First-principles data

Compound; Space group; Theory; Remark; Bulk modulus B0 [GPa]
Cu2 Ni2 Ru1; Imm2; MACE-MPA-0 (machine-learned potential); -; 174
Co2 Si3 Zr1; I4/mmm; SevenNet-l3i5 (machine-learned potential); -; 166
La4 Sn3; R3̄; PET-OMAD-S (machine-learned potential); doubtful: it relaxed to a cell whose proportions differ from the given one's by over 8%; 45
Pd2InTe; P-6m2; MACE-MPA-0 (machine-learned potential); -; 76